TM predicts that TiAg5 (P4/mmm, no. 123) has a total magnetic moment per atom of 0.19 μB/atom.

r2SCAN+rVV10 predicts that C8H12S4 (P-1) (at 0.5 GPa) (remark: doubtful) has a directional harmonic mean hole mass ⟨1/mh*⟩⁻¹ of 2.041 m_0.

GGA-PBEsol gives Ga5BP4Sb2 (Pmm2, no. 25) an enthalpy of formation of -0.12 eV per atom.

r2SCAN+rVV10 predicts that C18H14O2S2 (P-1, no. 2) (2 GPa) has a calculated lowest direct bandgap of 1.096 eV.

vdW-DF-C09 gives Ca2Ir2Al (Immm, no. 71) (uniaxially strained by +1.5% along [001]) a N(E) within ~0.2 eV of EF of 0.458 states/eV per atom.

r²SCAN predicts that TiNi3SiGe (P-6m2, no. 187) (6 GPa) has an atomic volume of 12.0 Å3/atom.

r²SCAN predicts that ScRu2 (Fd-3m, no. 227) has a N(E) within ~0.2 eV of EF of 0.982 states/eV per atom, a VRH shear modulus G of 40.44 GPa, a modulus of elasticity (Hill average) of 113.8 GPa, an elastic modulus C11 of 228.7 GPa, an elastic modulus C12 of 191.3 GPa and an elastic modulus C44 of 67.30 GPa.

SCAN predicts that ScMnRh2 (P4/mmm) has a N(E) within ~0.2 eV of EF of 0.416 states/eV per atom, a mean magnitude of the group velocity on the Fermi surface of 4.491 10⁵ m/s, a spin polarization near the Fermi level of 36.61 % and a maximum spin magnetic moment on a single atom of 3.813 μB.

GGA-PBEsol gives SiO2 (I41/amd, no. 141) a structural energy difference relative to the P41212 form of 126.5 meV atom⁻¹.

r²SCAN predicts that La3TaS7 (Cmcm, no. 63) (remark: doubtful) has an electron effective mass of 0.50 m_0.

optB86b-vdW predicts that MgZnLa2Al2 (Immm) (remark: doubtful: it includes the strain energy of another functional's geometry) has an enthalpy of formation of -0.29 eV per atom.

GGA-PBEsol predicts that Ba2LaSbO6 (R-3) has a lowest ω_opt(Γ) (< 0 if imaginary) of 34.27 cm-1, an ε∞ (isotropic average) of 4.373, a zero-frequency electronic refractive index (directional average) of 2.091 and a linear birefringence (e-ray index minus o-ray index) of -0.029.

r²SCAN gives Na2Cu2CrTe4 (C2/m, no. 12) a lattice parameter a of 15.33 Å, a lattice parameter b of 4.009 Å, a c lattice constant of 7.838 Å, a ρ_calc of 5.516 g/cc, an average nearest-neighbor distance ⟨dNN⟩ of 2.766 Å and a conventional-cell β of 113.2 degrees.

GGA-PBEsol predicts that Ba3La6CoRu2 (P-31m, no. 162) has an enthalpy of formation of -0.09 eV per atom.

r²SCAN gives Nb2CoSi3 (Cmmm, no. 65) an atomic volume of 14.0 Å3/atom.

GGA-PBEsol gives Si2GeC3 (Cm) a calculated band gap Eg of 1.53 eV.